Calculated properties

compound	system	functional	remark	solute segregation energy to the energetically preferred site from a substitutional site in bulk NiSi (negative if bound) [eV]
Sb substitution for Si at the (111) TB in MnP-type NiSi	solute concentration at the boundary of 1 atom/1.14 nm²	DFT-r2SCAN	not checked against measurements	-0.52